r2SCAN+SOC run on SrPtNiGa2 in #129, neutral strontium interstitial, 30-atom supercell, referenced to the pure elements (remark: doubtful: it includes the strain energy of another functional's geometry) finished: E_f = 3.49 eV
r2SCAN run on Ge7Si7C2 in #8, neutral silicon interstitial, 32-atom supercell, referenced to the pure elements finished: E_f = 1.36 eV
r2SCAN run on Hg5SSeTe3 in #8, neutral mercury monovacancy (next to 4 Te), 30-atom supercell, referenced to the pure elements finished: E_f = 1.43 eV
vdW-DF-C09 run on AgCu8Sn3 in C2, neutral Ag-on-Sn antisite (next to 12 Cu), 48-atom cell, from the pure elements (remark: doubtful: it includes the strain energy of another functional's geometry) finished: E_f = 0.19 eV
r2SCAN+rVV10 run on Rh7Co2 in P-31m, neutral Rh vacancy (next to 2 Co and 10 Rh), 27-atom cell, Rh-rich (remark: not the ground state; doubtful: it includes the strain energy of another functional's geometry) finished: E_f = 2.13 eV
r2SCAN run on Zr2Ta4C5Si in #6, neutral carbon monovacancy (site 4 of 5), 24-atom supercell, referenced to the pure elements finished: E_f = 1.76 eV
BEEF-vdW run on Cu2GaAlO4 in #51, neutral oxygen monovacancy (next to 1 Al, 1 Cu and 2 Ga), 32-atom supercell, referenced to the pure elements (remark: doubtful: it includes the strain energy of another functional's geometry) finished: E_f = 4.39 eV
HSE06 run on MgZrRhIn in #216, neutral magnesium antisite on the rhodium site, 32-atom supercell, referenced to the pure elements (remark: doubtful: it includes the strain energy of another functional's geometry) finished: E_f = 4.12 eV
r2SCAN+rVV10 run on Mg2NiIn8 in #123, neutral magnesium monovacancy, 33-atom supercell, referenced to the pure elements (remark: doubtful: it includes the strain energy of another functional's geometry) finished: E_f = 0.28 eV
r2SCAN+rVV10 run on TaSn3S8 in #10, neutral sulfur monovacancy (site 4 of 4), 24-atom supercell, referenced to the pure elements (remark: doubtful: it includes the strain energy of another functional's geometry) finished: E_f = 2.28 eV
PET-OMat-S (machine-learned potential) run on Mo2CoAl9 in #1, neutral aluminum monovacancy (site 5 of 5), 36-atom supercell, referenced to the pure elements finished: E_f = 1.80 eV
r2SCAN+D3(BJ)-ATM run on CaSiF6 (calcium silicofluoride) in #148, neutral silicon monovacancy, 32-atom supercell, referenced to the pure elements finished: E_f = 20.72 eV
MACE-MPA-0 (machine-learned potential) run on K3CaHP2O8 in C2/m, neutral O vacancy (3-fold site), 30-atom cell, from the pure elements finished: E_f = 4.94 eV
LDA run on Ir3Cu in #123, neutral copper antisite on the iridium site (next to 12 Ir), Cu-rich environment, 32 atoms per supercell (remark: doubtful: it includes the strain energy of another functional's geometry) finished: E_f = 1.07 eV
HSE06+D3(BJ) run on VTe2H in R3m, neutral H vacancy, 28-atom cell, from the pure elements (remark: doubtful: it includes the strain energy of another functional's geometry) finished: E_f = -0.03 eV
HSE06 run on Sc6IrSb2 in #157, neutral antimony monovacancy, 27-atom supercell, referenced to the pure elements (remark: doubtful: it includes the strain energy of another functional's geometry) finished: E_f = 3.82 eV